Simulation summary

We ran r²SCAN on Nb4TaTi3 [Immm, no. 71] and found that its shortest Nb–Nb distance is 2.75 Å, its shortest Ti–Ti distance is 2.80 Å and its distance between the nearest tantalum and niobium atoms is 2.85 Å.
We ran r²SCAN on Mg3B7O13Cl [F-43c] and found that its distance between the nearest boron and oxygen atoms is 1.43 Å, its distance between the nearest magnesium and oxygen atoms is 2.03 Å and its distance between the nearest magnesium and chlorine atoms is 3.01 Å.
When Ag2Cu2La [I4/mmm, no. 139] is calculated with r²SCAN, the shortest Cu–Cu distance is 2.40 Å, the distance between the nearest copper and silver atoms is 2.65 Å and the distance between the nearest lanthanum and copper atoms is 3.13 Å.
We ran r²SCAN on Rh2Mo [Pnma, no. 62] and found that its distance between the nearest molybdenum and rhodium atoms is 2.66 Å.